Calculated properties

## FrKNaP [P-3m1]
HSE06 results
remark: doubtful: two programs disagree under PBEsol
lattice constant c: 13.86 Å

## Ru₃Cu [Pmm2]
LAK results
remark: doubtful: it includes the strain energy of another functional's geometry
energy of formation: 0.23 eV per atom